Computed values

FeNi3P2 (iron nickel phosphide) [C2/c], neutral nickel vacancy (6-fold site), 24-atom cell by GGA-PBEsol -> density of electronic states g(E) within roughly 0.4 eV on either side of the Fermi level 0.509 states/eV per atom
Sc2FePt [P4/mmm], (110) surface, 4.5 Å film by GGA-PBEsol -> E_surf 1.6 J m-2
Sc-Pd-Ni-Zn compound Sc4PdNi2Zn [R-3m] by HSE -> density of electronic states g(E) within roughly 0.2 eV on either side of the Fermi level 0.585 states/eV per atom
HgTe (mercury telluride) [F-43m], tin substituting for mercury, 1 in 16 by MACE-MPA-0+D3(BJ) (machine-learned potential) -> energy of substitution 0.6 eV